When an O atom (bonded to 1 In, 1 Ga and 1 Zn at 1.80 to 2.07 Å) in amorphous InGaZnO₄ with a low mass density of 4.75 g cm⁻³ (pristine, quenched model 3) is calculated with r2SCAN with semicore states (remark: such values missed their lab check; a learned potential made the glass), the ¹⁷O QCC (C_Q) is 5.72 MHz.

We ran r2SCAN on an O atom (neighbours Ga at 1.86 Å (which has 4 O), Ga at 2.04 Å (4 O), Zn at 2.13 Å (4 O), In at 2.20 Å (6 O); 2.71 Å from the defect) at an O vacancy holding two H (charge 0; as two H on metals; the missing O was bonded to 1 In and 2 Ga; nearest metals Ga at 1.8 Å, In at 2.1 Å, Ga at 2.5 Å, Zn at 3.3 Å and Ga at 3.4 Å) in amorphous multicomponent oxide with In, Ga and Zn cations in a mole ratio of 2:3:1 (remark: such values missed their lab check; a learned potential made the glass) and found that its ¹⁷O QCC (C_Q) is -2.82 MHz and its η (EFG) is 0.44.

When an O atom (bonded to 2 In and 1 Ga; 3.54 Å from the defect) at interstitial H (charge -1; as H on metal; nearest metals Ga at 1.8 Å, In at 1.9 Å, In at 2.7 Å, Ga at 2.9 Å and Ga at 3.4 Å) in indium gallium oxide (amorphous, 1 In per 2 Ga) is calculated with LAK on r2SCAN geometries (remark: such values missed their lab check; a learned potential made the glass; usually not the lowest form at this charge), the ¹⁷O QCC (C_Q) is 5.28 MHz.

We ran LAK on r2SCAN geometries on an O atom (bonded to 4 In at 2.11 to 2.26 Å) in indium zinc oxide (amorphous, 5 In per 1 Zn) (pristine, quenched model 2) (remark: such values missed their lab check; a learned potential made the glass; the sign means little, as η is near 1) and found that its ¹⁷O QCC (C_Q) is -2.16 MHz.

When an O atom (bonded to 2 Ga at 1.80 to 1.83 Å) in indium gallium oxide (amorphous, 1 In per 1 Ga) (pristine, quenched model 4) is calculated with HSE06 on r2SCAN geometries (remark: such values missed their lab check; a learned potential made the glass), the ¹⁷O QCC (C_Q) is -5.84 MHz.

We ran r2SCAN on an O atom (of a hydroxyl; neighbours Ga at 1.88 Å (which has 4 O), Zn at 1.98 Å (4 O), Zn at 2.24 Å (5 O); H at 1.003 Å; 1.0 Å from the defect) at interstitial H (charge +1; as a hydroxyl; nearest metals Ga at 2.4 Å, Zn at 2.5 Å, Zn at 2.5 Å, Zn at 2.6 Å and Zn at 2.8 Å) in gallium zinc oxide (amorphous, 1 Ga per 2 Zn) (remark: such values missed their lab check; a learned potential made the glass; includes a lasting rearrangement of the glass) and found that its ¹⁷O QCC (C_Q) is -4.58 MHz and its η (EFG) is 0.81.

We ran r2SCAN on an O atom (bonded to 1 In and 3 Zn; 2.90 Å from the defect) at an O vacancy holding one H (charge -1; as H on metal; the missing O was bonded to 1 In and 3 Zn; nearest metals Zn at 1.6 Å, Zn at 1.8 Å, In at 2.0 Å, Zn at 2.2 Å and Zn at 3.1 Å) in amorphous multicomponent oxide with In, Ga and Zn cations in a mole ratio of 5:1:6 (remark: such values missed their lab check; a learned potential made the glass; it may ionize in a larger cell; metals trap two of the electrons, and in HSE06 such forms are almost never as stable as charge +1) and found that its ¹⁷O QCC (C_Q) is -2.78 MHz and its η (EFG) is 0.43.

We ran LAK on r2SCAN geometries on an O atom (bonded to 1 In and 2 Ga; 3.65 Å from the defect) at interstitial H (charge +1; as a hydroxyl; nearest metals Ga at 2.5 Å, In at 2.7 Å, Ga at 2.8 Å, In at 3.1 Å and Ga at 3.2 Å) in amorphous multicomponent oxide with In, Ga and Zn cations in a mole ratio of 1:4:1 (remark: such values missed their lab check; a learned potential made the glass) and found that its ¹⁷O QCC (C_Q) is 2.26 MHz.

When an O atom (bonded to 2 Ga and 1 Zn at 1.89 to 1.90 Å) in gallium zinc oxide (amorphous, 5 Ga per 1 Zn) (pristine, quenched model 2) is calculated with r2SCAN (remark: such values missed their lab check; a learned potential made the glass), the ¹⁷O QCC (C_Q) is 4.69 MHz and the η (EFG) is 0.14.

When an O atom (bonded to 3 In; 3.98 Å from the defect) at an O vacancy (charge 0; the missing O was bonded to 3 In and 1 Ga; nearest metals Ga at 1.8 Å, In at 2.0 Å, In at 2.4 Å, In at 2.5 Å and Ga at 3.5 Å) in amorphous multicomponent oxide with In, Ga and Zn cations in a mole ratio of 2:1:2 is calculated with LAK on r2SCAN geometries (remark: such values missed their lab check; a learned potential made the glass), the ¹⁷O QCC (C_Q) is 5.75 MHz.

When an O atom (bonded to 3 Ga at 1.83 to 1.95 Å) in amorphous form of Ga₂O₃ (pristine, quenched model 4) is calculated with r2SCAN (remark: such values missed their lab check; a learned potential made the glass), the ¹⁷O QCC (C_Q) is 6.87 MHz and the η (EFG) is 0.31.

We ran r2SCAN on an O atom (bonded to 2 In and 1 Ga; 3.57 Å from the defect) at an O vacancy (charge 0; the missing O was bonded to 3 In; nearest metals In at 1.8 Å, In at 2.0 Å, In at 2.6 Å, Ga at 3.4 Å and Ga at 4.0 Å) in amorphous multicomponent oxide with In, Ga and Zn cations in a mole ratio of 1:2:1 (remark: such values missed their lab check; a learned potential made the glass; includes a lasting rearrangement of the glass) and found that its ¹⁷O QCC (C_Q) is 4.77 MHz and its η (EFG) is 0.22.

We ran HSE06 on r2SCAN geometries on an O atom (bonded to 3 In and 1 Zn at 1.95 to 2.31 Å) in amorphous multicomponent oxide with In, Ga and Zn cations in a mole ratio of 3:1:2 (pristine, quenched model 5) (remark: such values missed their lab check; a learned potential made the glass) and found that its ¹⁷O QCC (C_Q) is 2.35 MHz.

We ran HSE06 on r2SCAN geometries on an O atom (of a hydroxyl; neighbours Zn at 2.16 Å (which has 6 O), In at 2.19 Å (5 O), Zn at 2.28 Å (5 O); H at 0.974 Å; 0.97 Å from the defect) at interstitial H (charge -1; as a hydroxyl; nearest metals Zn at 2.5 Å, Zn at 2.5 Å, Zn at 2.6 Å, In at 2.7 Å and In at 2.7 Å) in amorphous multicomponent oxide with In, Ga and Zn cations in a mole ratio of 2:1:3 (remark: such values missed their lab check; a learned potential made the glass; metals trap two of the electrons, and in HSE06 such forms are almost never as stable as charge +1; includes a lasting rearrangement of the glass) and found that its ¹⁷O QCC (C_Q) is -5.85 MHz and its η (EFG) is 0.60.

We ran r2SCAN on an O atom (bonded to 1 In and 3 Zn; 3.32 Å from the defect) at an O vacancy holding one H (charge -1; as H on metal; the missing O was bonded to 3 In and 1 Zn; nearest metals In at 1.7 Å, Zn at 2.0 Å, Zn at 2.2 Å, Zn at 2.7 Å and Zn at 3.0 Å) in indium zinc oxide (amorphous, 1 In per 3 Zn) (remark: such values missed their lab check; a learned potential made the glass; it may ionize in a larger cell; metals trap two of the electrons, and in HSE06 such forms are almost never as stable as charge +1) and found that its ¹⁷O QCC (C_Q) is 3.14 MHz and its η (EFG) is 0.85.

When an O atom (bonded to 4 In; 2.94 Å from the defect) at an O vacancy holding two H (charge 0; as two H on metals; the missing O was bonded to 4 In; nearest metals In at 2.1 Å, In at 2.2 Å, In at 2.6 Å, In at 2.6 Å and In at 3.5 Å) in indium gallium oxide (amorphous, 2 In per 1 Ga) is calculated with r2SCAN (remark: such values missed their lab check; a learned potential made the glass), the ¹⁷O QCC (C_Q) is -1.55 MHz and the η (EFG) is 0.38.

We ran LAK on r2SCAN geometries on an O atom (bonded to 4 In; to 3 In without the defect; 3.38 Å from the defect) at an O vacancy holding one H (charge -1; as H on metal; the missing O was bonded to 3 In; nearest metals In at 1.8 Å, In at 1.9 Å, In at 2.2 Å, In at 3.5 Å and In at 3.5 Å) in amorphous form of In₂O₃ (remark: such values missed their lab check; a learned potential made the glass; it may ionize in a larger cell; metals trap two of the electrons, and in HSE06 such forms are almost never as stable as charge +1; the sign means little, as η is near 1) and found that its ¹⁷O QCC (C_Q) is -2.25 MHz.

When an O atom (bonded to 3 In and 1 Zn; 3.40 Å from the defect) at interstitial H (charge -1; as a hydroxyl; nearest metals In at 2.6 Å, In at 2.6 Å, Zn at 2.7 Å, In at 2.7 Å and In at 2.9 Å) in indium zinc oxide (amorphous, 1 In per 1 Zn) is calculated with HSE06 on r2SCAN geometries (remark: such values missed their lab check; a learned potential made the glass; it may ionize in a larger cell; metals trap two of the electrons, and in HSE06 such forms are almost never as stable as charge +1), the ¹⁷O QCC (C_Q) is -1.75 MHz.

When an O atom (bonded to 1 Ga and 3 Zn; 3.28 Å from the defect) at an O vacancy (charge 0; the missing O was bonded to 1 In and 3 Zn; nearest metals Zn at 1.5 Å, Zn at 1.7 Å, Zn at 1.8 Å, In at 2.3 Å and Zn at 3.3 Å) in amorphous In-Ga-Zn oxide (In:Ga:Zn = 1:1:4) is calculated with HSE06 on r2SCAN geometries (remark: such values missed their lab check; a learned potential made the glass), the ¹⁷O QCC (C_Q) is -3.03 MHz.

When an O atom (bonded to 3 In; 3.46 Å from the defect) at interstitial H (charge -1; as H on metal; nearest metals In at 1.8 Å, In at 1.9 Å, Zn at 2.9 Å, In at 3.0 Å and Zn at 3.4 Å) in indium zinc oxide (amorphous, 2 In per 1 Zn) is calculated with LAK on r2SCAN geometries (remark: such values missed their lab check; a learned potential made the glass; usually not the lowest form at this charge), the ¹⁷O QCC (C_Q) is 4.80 MHz.

When an O atom (bonded to 2 Ga and 1 Zn; 3.24 Å from the defect) at an O vacancy (charge +2; the missing O was bonded to 2 Ga and 1 Zn; nearest metals Zn at 1.9 Å, Ga at 2.2 Å, Zn at 2.5 Å, Zn at 2.6 Å and Ga at 2.9 Å) in amorphous multicomponent oxide with In, Ga and Zn cations in a mole ratio of 1:1:2 is calculated with LAK on r2SCAN geometries (remark: such values missed their lab check; a learned potential made the glass; includes a lasting rearrangement of the glass), the ¹⁷O QCC (C_Q) is -2.88 MHz.

We ran r2SCAN on an O atom (bonded to 1 In and 2 Ga; 2.74 Å from the defect) at interstitial H (charge +1; as a hydroxyl; nearest metals Ga at 2.4 Å, In at 2.6 Å, Zn at 2.6 Å, Ga at 2.8 Å and In at 3.1 Å) in amorphous multicomponent oxide with In, Ga and Zn cations in a mole ratio of 3:2:1 (remark: such values missed their lab check; a learned potential made the glass) and found that its ¹⁷O QCC (C_Q) is -4.69 MHz and its η (EFG) is 0.52.

We ran r2SCAN on an O atom (bonded to 2 In and 2 Zn at 1.99 to 2.17 Å) in amorphous In-Ga-Zn oxide (In:Ga:Zn = 5:1:3) (defect-free, quenched sample 1) (remark: such values missed their lab check; a learned potential made the glass) and found that its ¹⁷O QCC (C_Q) is -4.07 MHz and its η (EFG) is 0.75.

We ran LAK on r2SCAN geometries on an O atom (bonded to 3 Ga and 1 Zn; 3.77 Å from the defect) at an O vacancy holding two H (charge +2; as one H on metal and a hydroxyl; the missing O was bonded to 1 In, 1 Ga and 2 Zn; nearest metals Ga at 1.7 Å, Zn at 2.1 Å, Zn at 2.3 Å, In at 2.8 Å and Ga at 3.5 Å) in amorphous multicomponent oxide with In, Ga and Zn cations in a mole ratio of 1:3:2 (remark: such values missed their lab check; a learned potential made the glass) and found that its ¹⁷O QCC (C_Q) is 3.29 MHz.

When an O atom (bonded to 1 In, 2 Ga and 1 Zn at 1.86 to 2.17 Å) in amorphous multicomponent oxide with In, Ga and Zn cations in a mole ratio of 4:2:3 (pristine, quenched model 1) is calculated with r2SCAN with semicore states (remark: such values missed their lab check; a learned potential made the glass), the ¹⁷O QCC (C_Q) is 2.96 MHz.

We ran LAK on r2SCAN geometries on an O atom (bonded to 4 In; 3.00 Å from the defect) at an O vacancy holding one H (charge +1; as H on metal; the missing O was bonded to 3 In; nearest metals In at 2.0 Å, In at 2.3 Å, In at 2.4 Å, In at 3.1 Å and In at 3.6 Å) in amorphous multicomponent oxide with In, Ga and Zn cations in a mole ratio of 10:1:1 (remark: such values missed their lab check; a learned potential made the glass) and found that its ¹⁷O QCC (C_Q) is 3.30 MHz.

When an O atom (bonded to 4 Zn; 3.01 Å from the defect) at an O vacancy holding one H (charge +1; as H on metal; the missing O was bonded to 2 Ga and 1 Zn; nearest metals Ga at 1.7 Å, Zn at 1.8 Å, Ga at 3.0 Å, Zn at 3.5 Å and Zn at 3.5 Å) in gallium zinc oxide (amorphous, 1 Ga per 5 Zn) is calculated with HSE06 on r2SCAN geometries (remark: such values missed their lab check; a learned potential made the glass; includes a lasting rearrangement of the glass), the ¹⁷O QCC (C_Q) is -1.67 MHz.